Computed values

Calculations on substitutional Zr on the Ti site (Zr_Ti) in WTiC2 (Pmm2, no. 25) (1-in-8 replacement) with r²SCAN+SOC yield a DOS within ~0.4 eV of EF of 0.657 states/eV per atom. Calculations on substitutional Ga on the In site (Ga_In) in Pt9ZnIn2 (P4/mmm, no. 123) (1-in-4 replacement) with PBEsol yield a substitution energy E_sub of -0.2 eV.